r²SCAN+rVV10 gives the reaction MoCl5 → MoCl4* + Cl* at a full inhibitor layer of p-toluidine (bound by toluidine → C7H8N* + ½ H2; 2.0 per nm²), less one molecule per cell, on bare W(110) surface (simulation cell cross-section 1.48 nm²) (remark: not checked against measurements; from a constrained structure, not a true saddle) an energy of the transition state with respect to the separated reactants of -7.52 eV, an E_TS − E_IS, with the adsorbed state as initial state (IS) of 0.15 eV and a shift of the transition-state energy by the inhibitor, inhibited less uninhibited surface, each at its best site of -0.76 eV.
RPBE//r²SCAN+rVV10 gives the etch step (*O)3Si(OH) + HF(g) + H2O(g) → (*O)3SiF + H2O(g) + H2O(g) (HF replacing OH, with H2O as the proton's relay) on amorphous SiO2 with 1.4 free OH per nm² (at the Si that starts bonded to O at 1.62, O at 1.64, O at 1.64 and O at 1.66 Å, whose 1.62 Å bond breaks, 1.45 nm² cell) (remark: r2SCAN+rVV10 missed its lab check on barriers; one patch of a glass that a learned potential made; one site of one small amorphous model; other bonds change too; the surface is metastable, as it has a lower form) an energy of the transition state with respect to the infinitely separated reactants of 0.46 eV, a reverse activation energy relative to the adsorbed products of 0.66 eV and a largest forward energy span between any two states of the reaction profile, including desorption of 0.52 eV.
rev-vdW-DF2//r²SCAN+rVV10 predicts that the reaction MoCl5 → MoCl4* + Cl* at a full inhibitor layer of ethanol (bound by EtOH → C2H5O* + ½ H2; 6.7 per nm²) on clean TiN(100) (simulation cell cross-section 1.78 nm²) (remark: not checked against measurements; an unconfirmed saddle) has an energy of the transition state with respect to the separated reactants of -0.05 eV and a shift of the transition-state energy by the inhibitor, inhibited less uninhibited surface, each at its best site of 4.78 eV.
r²SCAN+rVV10 predicts that the reaction HfCp(NMe2)3 → Hf(C5H5)(NMe2)2* + NMe2* (HfCp(NMe2)3 = (cyclopentadienyl)tris(dimethylamido)hafnium) at a full inhibitor layer of diethyl sulfide (bound by Et2S → C4H9S* + ½ H2; 2.7 per nm²), less one molecule per cell, on bare Cu(111) (1.48 nm² cell) (remark: not checked against measurements; an unconfirmed saddle; the inhibitors move aside, over an unknown barrier) has an energy of the transition state with respect to the separated reactants of 0.19 eV, an E_TS − E_IS, with the adsorbed state as initial state (IS) of 1.18 eV and a shift of the transition-state energy by the inhibitor, inhibited less uninhibited surface, each at its best site of 0.97 eV.
rev-vdW-DF2//r²SCAN+rVV10 gives the reaction Hf(NO3)4 → Hf(NO3)4* (between the inhibitors) at a full inhibitor layer of (dimethylamino)trimethylsilane (bound by SiMe3(NMe2) → SiC5H14N* + ½ H2; 1.9 per nm²) on bare Ru(0001) surface (simulation cell cross-section 1.57 nm²) (remark: not checked against measurements; the inhibitors move aside, over an unknown barrier; the top may be a constrained point on the way into the layer) an energy of the transition state with respect to the separated reactants of -1.05 eV.
r²SCAN+rVV10 gives the reaction O-H* + Hf(NMe2)4 → O-Hf(NMe2)3* + HNMe2 (Hf(NMe2)4 = tetrakis(dimethylamido)hafnium) at a full inhibitor layer of 1,2,4-triazole (bound by triazole + OH* → C2H2N3* + H2O; 4.2 per nm²), less one molecule per cell, on amorphous HfO₂ with 6.7 OH/nm² (simulation cell cross-section 1.19 nm²) (remark: not checked against measurements; one patch of a glass that a learned potential made; the top may be a constrained point on the way into the layer) an energy of the transition state with respect to the separated reactants of -0.74 eV and a shift of the transition-state energy by the inhibitor, inhibited less uninhibited surface, each at its best site of 1.31 eV.
r²SCAN+rVV10 gives the reaction [C5H7O2]* + Mo(C6H6)2 → [C5H7O2]Mo(C6H6)* + C6H6 at a full inhibitor layer of acetylacetone (enol) (bound by Hacac + NH2* → C5H7O2* + NH3; 3.4 per nm²), less one molecule per cell, on amorphous Si₃N₄ with surface densities of 4.3 NH₂ and 4.3 NH per nm² (simulation cell cross-section 1.16 nm²) (remark: not checked against measurements; a structure isn't fully relaxed; from a constrained structure, not a true saddle; its edge-sharing tetrahedra may be unusually reactive; one patch of a glass that a learned potential made; the slab has a lower form) an energy of the transition state with respect to the separated reactants of 0.58 eV.
HSE06-D3(BJ)//r²SCAN+rVV10 predicts that the reaction AsH3(g) → AsH2* + H* (dissociative adsorption) at the two atoms of one dimer (bare Ge and bare Ge) on clean Si₀.₇₅Ge₀.₂₅(001)-(2×1) strained to Si (−1.0%) (periodic surface cell, 2.36 nm²) (remark: r2SCAN+rVV10 missed its lab check on barriers; one random arrangement of the alloy) has an E_TS − E(separated reactants) of -0.18 eV and an energy barrier of the reverse step of 1.70 eV.
r²SCAN+rVV10 gives the reaction Si-CH3 + HF → Si-F + CH4 of one molecule with one Si-CH3 bond in organosilicate glass (SiCOH) with CH3/Si = 2/3 (Si₂₇C₁₈O₄₅H₅₄ model) (representative scissile bond of 1.83 Å, attacked Si center bearing 3 O and 1 C, departing C bearing 3 H and 1 Si, angled 108°, 111° and 113° from that bond) (remark: barely checked against measurements; the glass is a bond-switching model; probably about 0.2 eV too low, to judge by coupled cluster on molecules) a ΔE‡ (relative to the separated gas molecule and glass) of 1.40 eV and an activation energy relative to the molecule's lowest-energy state next to the bond of 1.82 eV.
r²SCAN on r²SCAN+rVV10 geometries gives the reaction Si-O + H2O → Si-OH + H-O of one molecule with one Si-O bond in borosilicate glass with four B to 15 Si (modelled as Si30B8O72) (at one 1.63 Å bond picked as typical, with the attacked Si bonded to 4 O, and the leaving O to 2 Si at an angle of 140° to the bond) (remark: barely checked against measurements; the glass is a bond-switching model; probably about 0.2 eV too low, to judge by coupled cluster on molecules) a ΔE‡ (relative to the separated gas molecule and glass) of 1.46 eV and an activation energy relative to the molecule's lowest-energy state next to the bond of 1.78 eV.
HSE06-D3(BJ)//r²SCAN+rVV10 gives the reaction [C6H5N]H* + Ru(EtCp)2 → [C6H5N]Ru(EtCp)* + EtCpH (Ru(EtCp)2 = bis(ethylcyclopentadienyl)ruthenium) at a full inhibitor layer of aniline (bound by aniline + OH* → C6H6N* + H2O; 3.9 per nm²) on amorphous Ta₂O₅ with 4.7 OH/nm² (simulation cell cross-section 1.27 nm²) (remark: not checked against measurements; a higher saddle may lie on the way; a spectator ligand has slipped on or left its metal; an unconfirmed saddle; one patch of a glass that a learned potential made; the slab has a lower form) an energy of the transition state with respect to the separated reactants of 3.36 eV and an E_TS − E_IS, with the adsorbed state as initial state (IS) of 4.16 eV.
optB88-vdW//r²SCAN+rVV10 gives the reaction MoO2Cl2 → MoO2Cl* + Cl* at a full inhibitor layer of methoxytrimethylsilane (bound by SiMe3(OMe) → SiC4H11O* + ½ H2; 2.6 per nm²) on bare Mo(110) surface (simulation cell cross-section 1.54 nm²) (remark: not checked against measurements; an unconfirmed saddle) an energy of the transition state with respect to the separated reactants of -4.11 eV and an E_TS − E_IS, with the adsorbed state as initial state (IS) of 0.06 eV.
ωB97M-V//r²SCAN+rVV10 gives the reaction benzotriazole → C6H4N3* + H* (by N-H scission) on amorphous Al2O3 with 7.2 OH per nm² (1.11 nm² cell) (remark: r2SCAN+rVV10 missed its lab check on barriers; a higher saddle may lie on the way; one patch of a glass that a learned potential made; other bonds change too; the slab has a lower form) an energy of the transition state with respect to the separated reactants of -0.95 eV.
optB88-vdW//r²SCAN+rVV10 gives the reaction O-H* + Zr(NMe2)4 → O-Zr(NMe2)3* + HNMe2 (Zr(NMe2)4 = tetrakis(dimethylamido)zirconium) at a full inhibitor layer of (dimethylamino)trimethylsilane (bound by SiMe3(NMe2) + H* → SiC3H9* + C2H7N; 3.0 per nm²), less one molecule per cell, on hydroxylated monoclinic ZrO₂(1̄11) with 4.5 bridging OH nm⁻² (simulation cell cross-section 1.33 nm²) (remark: not checked against measurements; a higher saddle may lie on the way; an unconfirmed saddle) an energy of the transition state with respect to the separated reactants of -0.74 eV, an E_TS − E_IS, with the adsorbed state as initial state (IS) of 0.49 eV and a shift of the transition-state energy by the inhibitor, inhibited less uninhibited surface, each at its best site of 1.60 eV.
r²SCAN on r²SCAN+rVV10 geometries gives the reaction Si-N + H2O → Si-OH + H-N of one molecule with one Si-N bond in non-crystalline SiBCN with 8 atom % H (represented by Si₂₈B₂₄N₅₄C₈H₁₀) (averaged over 3 representative bonds) (remark: barely checked against measurements; the glass is a bond-switching model; this glass's gap and easiest reactions may be those of defects; probably about 0.2 eV too low, to judge by coupled cluster on molecules; many such bonds gave no path; at some sites the attacked bond doesn't fully break) a ΔE‡ (relative to the separated gas molecule and glass) of 2.24 eV.
rev-vdW-DF2 on r²SCAN+rVV10 geometries predicts that the reaction Si-C + NH3 → Si-NH2 + H-C of one molecule with one Si-C bond in amorphous SiOC (9 at.% C, no H, modeled as Si₄₂C₁₀O₆₄) (averaged over 3 representative bonds) (remark: barely checked against measurements; the glass is a bond-switching model; probably about 0.2 eV too low, to judge by coupled cluster on molecules) has a ΔE‡ (relative to the separated gas molecule and glass) of 3.30 eV.
optB88-vdW//r²SCAN+rVV10 predicts that the reaction O-[C3H9Si]* + Hf(NMe2)4 → O-Hf(NMe2)3* + [C3H9Si]NMe2 (Hf(NMe2)4 = tetrakis(dimethylamido)hafnium) at a full inhibitor layer of (dimethylamino)trimethylsilane (bound by SiMe3(NMe2) + H* → SiC3H9* + C2H7N; 2.7 per nm²) on a-WO₃ with 4.1 OH/nm² (W native oxide model) (simulation cell cross-section 1.46 nm²) (remark: not checked against measurements; a lower path may exist; a surface atom is drawn up, over an unknown barrier; an unconfirmed saddle; one patch of a glass that a learned potential made) has an energy of the transition state with respect to the separated reactants of 1.35 eV and an E_TS − E_IS, with the adsorbed state as initial state (IS) of 2.27 eV.
rev-vdW-DF2 on r²SCAN+rVV10 geometries gives the reaction Si-C + H2 → Si-H + H-C of one molecule with one Si-C bond in amorphous Si₃₆N₂₂C₂₈H₅₄ (SiCN:H, [H] = 39 at.%) (averaged over 3 representative bonds) (remark: barely checked against measurements; the glass is a bond-switching model; probably about 0.2 eV too low, to judge by coupled cluster on molecules) a ΔE‡ (relative to the separated gas molecule and glass) of 3.23 eV and an activation energy relative to the molecule's lowest-energy state next to the bond of 3.27 eV.
optB88-vdW//r²SCAN+rVV10 gives the reaction [C4H9S]* + HfCl4 → Cl* + [C4H9S]HfCl3 at a full inhibitor layer of butanethiol (bound by BuSH → C4H9S* + H*; 5.1 per nm²) on bare C54-TiSi2(001) (1.57 nm² cell) (remark: not checked against measurements; a higher saddle may lie on the way; from a constrained structure, not a true saddle; other bonds change too; the slab has a lower form) an energy of the transition state with respect to the separated reactants of 2.01 eV and an E_TS − E_IS, with the adsorbed state as initial state (IS) of 2.57 eV.
PBE0-D3(BJ) on r²SCAN+rVV10 geometries gives the reaction Si-N + H2 → Si-H + H-N of one molecule with one Si-N bond in a-SiN:H with 20 at.% H (Si₄₄N₆₂H₂₆ model) (for one 1.75 Å Si–N bond chosen for its low-energy transition state, attacked Si coordinated by 4 N, leaving N by 3 Si, Si–N–Si angles 116° and 133° to that bond) (remark: barely checked against measurements; the glass is a bond-switching model; other bonds change too; probably about 0.2 eV too low, to judge by coupled cluster on molecules; the attacked bond doesn't fully break) a ΔE‡ (relative to the separated gas molecule and glass) of 1.10 eV and an activation energy relative to the molecule's lowest-energy state next to the bond of 1.11 eV.
rev-vdW-DF2 on r²SCAN+rVV10 geometries gives the reaction Hf-N + NH3 → Hf-NH2 + H-N of one molecule with one Hf-N bond in amorphous Hf2Si2O5N2 (lowest found in a search over such bonds) (remark: barely checked against measurements; a learned potential made the glass; probably about 0.2 eV too low, to judge by coupled cluster on molecules; the search is unsure in glasses with a metal; the attacked bond doesn't fully break; a higher saddle may lie on the way) a ΔE‡ (relative to the separated gas molecule and glass) of -0.10 eV.